Simulation summary

At the rev-vdW-DF2 level, NO adsorbed on Ru(0001) precovered with 9.8 O per nm² (1.02 nm² cell) shows a sum of net atomic Bader charges over the adsorbate of -0.18 e, a change in surface work function after adsorption of -0.16 eV and a highest harmonic wavenumber of the adsorbate of 1824 1/cm.